Compound  Space group  Case  Theory  Remark  Result
YB6 (yttrium hexaboride)  #221  -  N12  -  density of electronic states g(E) within roughly 0.4 eV on either side of the Fermi level 0.123 states/eV per atom
LaYNi4Ga2  P-6m2  Co substituting for Ni (next to 3 Ga, 1 La, 3 Ni and 3 Y), 1 in 16  hybrid DFT (HSE06)  -  density of electronic states g(E) within roughly 0.4 eV on either side of the Fermi level 0.457 states/eV per atom
NiFe  #194  Cu dopant on a Ni site, 1 in 18  DFT (r2SCAN)  -  density of electronic states g(E) within roughly 0.4 eV on either side of the Fermi level 0.910 states/eV per atom; spin polarisation near the Fermi level -67.12 %; total spin magnetic moment of the cell 62.44 μB; maximum local spin moment 2.891 μB
γ-nickel  -  Re substitutional, 1 in 27  DFT (r2SCAN)  -  density of electronic states g(E) within roughly 0.4 eV on either side of the Fermi level 1.177 states/eV per atom; spin polarisation near the Fermi level -61.84 %; total spin magnetic moment of the cell 16.55 μB; maximum local spin moment 0.839 μB
FeNi14Si  #123  neutral Ni vacancy (site 5 of 5), 32-atom cell  DFT (r2SCAN)  -  density of electronic states g(E) within roughly 0.4 eV on either side of the Fermi level 0.959 states/eV per atom; spin polarisation near the Fermi level -63.66 %; total spin magnetic moment of the cell 22.83 μB; maximum local spin moment 3.189 μB
Ti2IrGe2  P4/mnc  neutral Ir vacancy, 40-atom cell  r2SCAN+SOC  -  density of electronic states g(E) within roughly 0.4 eV on either side of the Fermi level 0.682 states/eV per atom
ScGeTe3  -  Se dopant on a Te site (next to 3 Ge and 3 Sc) in a sheet, 1 in 12  hybrid DFT (HSE06)  -  density of electronic states g(E) within roughly 0.4 eV on either side of the Fermi level 0.315 states/eV per atom
AuIn2  Fm-3m  Hf substituting for In, 3.12% Hf  optB88-vdW  doubtful  density of electronic states g(E) within roughly 0.4 eV on either side of the Fermi level 0.307 states/eV per atom
Ta7Mo  #10  neutral antisite Mo on the Ta sublattice (site 2 of 4), 32-atom cell  rev-vdW-DF2  -  density of electronic states g(E) within roughly 0.4 eV on either side of the Fermi level 1.189 states/eV per atom
AuAl  #140  Si dopant on an Al site, 1 in 16  WC  -  density of electronic states g(E) within roughly 0.4 eV on either side of the Fermi level 0.245 states/eV per atom
Ta2Pt3S2Se8  P-1  -  r2SCAN+rVV10  -  density of electronic states g(E) within roughly 0.4 eV on either side of the Fermi level 0.285 states/eV per atom
RhCo2NiAl4  #166  Pb dopant on an Al site (8-fold site), 25% Pb  vdW-DF2  -  density of electronic states g(E) within roughly 0.4 eV on either side of the Fermi level 0.649 states/eV per atom; spin polarisation near the Fermi level -10.48 %; total spin magnetic moment of the cell 0.899 μB; maximum local spin moment 0.419 μB
WRhPt14  #123  neutral Pt vacancy (site 4 of 5), 32-atom cell  r2SCAN+SOC  -  density of electronic states g(E) within roughly 0.4 eV on either side of the Fermi level 1.054 states/eV per atom
C40 TaSi2  P6422  Sb substituting for Ta, 11.1% Sb  DFT (LDA)  -  density of electronic states g(E) within roughly 0.4 eV on either side of the Fermi level 0.312 states/eV per atom
GdNiO3 (gadolinium nickelate)  #167  Ti dopant on a Gd site, 1 in 8  DFT (r2SCAN)  doubtful  density of electronic states g(E) within roughly 0.4 eV on either side of the Fermi level 0.127 states/eV per atom
HfNbCS  #187  Ta dopant on a Nb site, 1 in 8  hybrid DFT (HSE06)  -  density of electronic states g(E) within roughly 0.4 eV on either side of the Fermi level 0.276 states/eV per atom